Calculated properties

CaGe(BO3)2 [No. 148] was studied in MPB, on r2SCAN with the gap of HSE06, where its shortest wavelength with anomalous dispersion in a waveguide equals 556 nm.

Mg2AuTaO6 [No. 11] was studied in HSE, where its hole Fermi surface complexity factor (HSE06) equals 1.2, its minimum effective mass of holes over all directions at the HSE06 level equals 0.62 m₀, its largest principal hole effective mass (HSE06) equals 2.96 m₀, its minimum same-k energy spacing between the topmost valence band and the next near the valence band maximum in HSE06 equals 0.20 eV, its assured hole Fermi surface complexity factor (HSE06) equals 1.2 and its assured valence-band density of states effective mass at the HSE06 level equals 1.31 m₀.

Cu8Be [No. 139] was studied in r²SCAN, where its ρ(300 K) for 8 nm × 8 nm wire (r2SCAN, SOC-corrected where applicable) equals 10.6 uOhm cm, its electron transport relaxation time τ_tr at 300 K (Drude model, r2SCAN, incl. any SOC correction) equals 22.3 fs, its ρ_ph(77 K) from Ziman's formula (r2SCAN, with any SOC correction) equals 0.44 uOhm cm, its Drude plasma energy at the r2SCAN level, with any correction for the spin-orbit interaction equals 8.17 eV, its temperature coefficient of the phonon-limited resistivity at 300 K equals 0.380 % per K and its ρ_max/ρ_min over directions (r2SCAN, SOC-corrected where applicable) equals 1.08.

Zr3Sn4Sb2 [No. 5] was studied in r²SCAN, where its mean atomic volume equals 22.8 Å^3/atom.

The (001) surface of Na2Ti12O25 [No. 1] was studied in r²SCAN, where its surface energy equals 0.66 J/m^2.

Within r2SCAN+DMFT at 600 K with a fixed double counting, Co3Ni [P63/mmc] is found to have a 5000 nm optical reflectivity within DMFT of 92 %.

Zn2AuF5 [No. 63] (gap: own, wavelength: 589, thickness: 500) was studied in r²SCAN, where its calculated absorption onset relative to the band gap equals 1.14 eV, its calculated Kane energy at the minimum direct band gap equals 0.00 eV, its index of refraction at 589 nm equals 1.65 and its optical anisotropy Δn (589 nm) equals 0.007.

Er3Tl4 [R-3] was studied in r2SCAN with the coupling to phonons, where its γ (r2SCAN) equals 19.54 mJ/(mol K²).